DFT results

1. Na2SiSeO6 [R3]: r2SCAN+D4 (remark: without LO-TO splitting) highest phonon wavenumber at q = 0 (without LO–TO splitting) 782 1/cm
2. CaYZn4 [Immm]: HISS volume 21 Å^3/atom
3. Ru7Al2 [P-3m1], on the lattice of Fe7Al2: DFT (PBEsol) (remark: without LO-TO splitting) highest phonon wavenumber at q = 0 (without LO–TO splitting) 481 1/cm
4. RuGe [Pm-3m]: r2SCAN meta-GGA a-axis lattice constant 3.012 Å, volumetric mass density 10.55 g/cm³, ⟨dNN⟩ 2.608 Å, average nearest-neighbor distance around Ge (CN = 8) 2.608 Å
5. MoSi2-type Au2Al [I4/mmm]: PET-OMAD-S (machine-learned potential) lowest optical-branch frequency at the BZ center (negative for an imaginary mode) 88.44 1/cm
6. GeSi3 [P-4m2], +1.6% uniaxial strain along [100]: PBEsol on HSE06 bands + spin-orbit coupling (remark: doubtful) directionally averaged electron mobility at 300 K 939.6 cm2/V·s, longitudinal electron mobility (parallel to stress, 300 K) 1699 cm2/V·s, mean transverse electron mobility (⊥ to the loading axis, 300 K) 559.9 cm2/V·s, Tr(μh)/3 at T = 300 K 1878 cm2/V·s, μp (∥ stress, 300 K) 1036 cm2/V·s, 300 K mobility of holes averaged over directions perpendicular to the stress 2299 cm2/V·s
7. Mg2Au4SeS7 [P1]: PBEsol0 calculated bandgap 2.0 eV
8. BeZn2S3 [Imm2]: HSE06 hybrid DFT calculated bandgap 4.0 eV
9. YGaAlN3 [P63mc]: PET-MAD-S 1.6 (machine-learned potential) (remark: without LO-TO splitting) highest phonon wavenumber at q = 0 (without LO–TO splitting) 773 1/cm
10. BeHgZn2S4 [R3m]: DFT (PBEsol) (remark: doubtful) one-third of the trace of the high-frequency dielectric tensor 6.821, mean long-wavelength refractive index 2.612
11. trigonal GST147, +2.4% uniaxial strain along [1-100]: r2SCAN+rVV10 average transverse strain -0.761 %
12. ScAuF4 [P4/mmm]: r2SCAN+D3(BJ)-ATM electron effective mass 0.63 m_0
13. AlNb2W3 [P2/m]: r2SCAN meta-GGA electronic density of states near the Fermi level (within about 0.4 eV) 0.660 states/eV per atom, frequency of the highest optical mode at Γ in the computed cell 334.5 1/cm
14. NiGaSn [F-43m]: DFT (PBEsol) bulk modulus K 104 GPa
15. Ag2HgGeS2Te2 [Fmm2]: HSE06 hybrid DFT ΔEf -0.2 eV/atom
16. dizinc stannate (Zn2SnO4) [I-42d]: DFT (PBEsol) volume 12 Å^3/atom
17. HfZr5Al3N3 [Cm]: PET-OMat-S (machine-learned potential) VRH shear modulus G 80.61 GPa, Hill-averaged Young's modulus 200.6 GPa, Poisson's ratio (Voigt–Reuss–Hill average) 0.244, longitudinal acoustic velocity (polycrystalline average) 6.108 km/s, vt (polycrystal) 3.554 km/s, Debye temperature (elastic) 461.8 K
18. MgHg4Te5 [R3m]: HISS volume 34 Å^3/atom
19. Lu2BiSbO8 [C2]: DFT (PBEsol) volume 12 Å^3/atom
20. MgCd4ZnS6 [P3m1]: DFT (PBEsol) electron effective mass 0.15 m_0
21. WReS3Se [P3m1]: DFT-LDA (remark: doubtful: it includes the strain energy of another functional's geometry) ΔEf -0.7 eV/atom
22. AlHfIr2 [Fm-3m]: AM05+SOC electronic density of states near the Fermi level (within about 0.2 eV) 0.792 states/eV per atom, average Fermi velocity 3.011 10⁵ m/s
23. SnSiGe2S4Se4 [C2/m]: r2SCAN+D3(BJ) ΔEf -0.4 eV/atom
24. Fr3CsBr4I4 [Amm2]: r2SCAN+SOC (remark: doubtful: it includes the strain energy of another functional's geometry) ΔEf -1.3 eV/atom
25. Ta3VPt4Al4 [P-43m]: PET-OMat-S (machine-learned potential) vt (polycrystal) 2.489 km/s, Debye temperature (elastic) 315.3 K
26. HgZn3SeTe3 [Pmm2]: SevenNet-l3i5 (machine-learned potential) VRH shear modulus G 17.43 GPa, Hill-averaged Young's modulus 46.07 GPa, Poisson's ratio (Voigt–Reuss–Hill average) 0.322, longitudinal acoustic velocity (polycrystalline average) 3.319 km/s, vt (polycrystal) 1.702 km/s, Debye temperature (elastic) 183.4 K
27. MgZnO2 [P-3m1], -0.5% uniaxial strain along [0001]: r2SCAN meta-GGA strain-induced change in total energy 0.238 meV/atom, uniaxial stress σ (positive in tension) -1.506 GPa
28. PtTeCl2 [P-1]: rVV10 volume 25 Å^3/atom
29. Au6As2O6SeS [R3]: rMS-RPBEl volume 21 Å^3/atom
30. VMo2P3 [R32]: DFT (PBEsol) electronic density of states near the Fermi level (within about 0.4 eV) 0.506 states/eV per atom, VRH shear modulus G 135.1 GPa, Hill-averaged Young's modulus 336.6 GPa, frequency of the highest optical mode at Γ in the computed cell 417.6 1/cm, ΔE_mix vs. P-6m2 MoP and P-6m2 VP -6.682 meV/atom, Poisson's ratio (Voigt–Reuss–Hill average) 0.246
31. TiTaGaC [P-3m1], -3% biaxial strain in the (0001) plane: MACE-MPA-0 (machine-learned potential) strain-induced change in total energy 28.60 meV/atom, avg. in-plane stress (+ = tension) -11.29 GPa
32. TlGaAlP3 [P3m1]: MACE-MPA-0 (machine-learned potential) elastic stiffness constant C44 23.39 GPa, Poisson's ratio (Voigt–Reuss–Hill average) 0.332, longitudinal acoustic velocity (polycrystalline average) 4.953 km/s, vt (polycrystal) 2.487 km/s, Debye temperature (elastic) 292.4 K